## brookite (titanium dioxide), biaxially strained by +1% in the (001) plane
GGA-PBEsol results
m_e*: 1.60 m_0
lab value: unstrained TiO2 (anatase, I41/amd): electron mass = 1 m_e (smallest effective mass, slightly oxygen-deficient)

## triclinic CaGe2O5, uniaxial [010] strain of -1.5%
revPBE+D3(BJ) results
m_e*: 0.34 m_0

## magnesium metagermanate (space group R32), biaxially strained by +1.2% in the (0001) plane
GGA-PBEsol results
m_e*: 0.29 m_0

## ZnSn3O4 (space group I4mm), +2% uniaxial strain along [001], other dimensions held
r2SCAN+D3(BJ) results
m_e*: 0.36 m_0

## ordered Ta0.25Nb0.75N (space group C2), applied [100]–[001] shear of +2.25%
rVV10 results
remark: doubtful: the k-points may have missed a band edge, or a crossing of bands
m_e*: 0.53 m_0

## Ge2O6TaY (space group Fm-3m)
DFT-LDA results
m_e*: 0.28 m_0

## O6SnSr2Zr (space group Amm2)
DFT-LDA results
m_e*: 0.32 m_0

## HfMg2O6Zr (space group P4/mmm)
r²SCAN results
m_e*: 0.30 m_0

## AsLi2O6Ta (space group R3)
GGA-PBEsol results
m_e*: 0.74 m_0

## H2CdSiO4 (space group Pm)
GGA-PBE results
m_e*: 0.33 m_0

## InS, sheet
r²SCAN results
m_e*: 0.26 m_0

## CsRbSc2Se4 (space group C2/m), uniaxial [001] strain of -1.5%
DFT-LDA results
remark: doubtful
m_e*: 0.60 m_0

## fluorite SrCl2 (space group Fm-3m), on the lattice of BaCl2
GGA-PBE results
m_e*: 0.40 m_0

## Mo4SSe7 (space group Cm)
GFN1-xTB (tight binding) results
remark: doubtful: it relaxed to a cell whose proportions differ from the given one's by over 8%
m_e*: 1.04 m_0

## InN8Sc6Y (space group C2/m)
AM05 results
m_e*: 0.26 m_0

## CdGeO4Zn (space group Pmma)
GGA-PBE results
m_e*: 0.16 m_0